Computed values

crystal	system	functional	remark	computed thin-slab E_g including surface states prior to reaction [eV]	vacuum-referenced highest occupied level of the unreacted slab [eV]	slab LUMO energy relative to vacuum before the reaction step [eV]	computed HOMO–LUMO gap of the thin slab after reaction (including surface states, any gaseous by-product removed) [eV]	highest occupied orbital energy E_HOMO of the reacted slab (vacuum level at zero, any gaseous product desorbed) [eV]	slab LUMO energy relative to vacuum after the reaction step (any gaseous product removed) [eV]
OH-terminated α-cristobalite SiO2(101) with 4.9 OH nm⁻² as single silanols	reaction In-O-H* + SiMe3(NMe2) → In-O-SiMe3* + HNMe2 (next cycle's ligand exchange; following O-H* + InMe3 → O-InMe2* + CH4 and then O-InMe2* + H2O → O-InMe(OH)* + CH4 and then O-InMe(OH)* + H2O → O-In(OH)2* + CH4; the grafted In is bonded to one O and one OH of the surface), simulation cell of area 1.63 nm²	HSE06-D3(BJ)//r²SCAN+rVV10	the starting surface has a lower form	6.17	-8.52	-2.35	5.66	-7.66	-2.01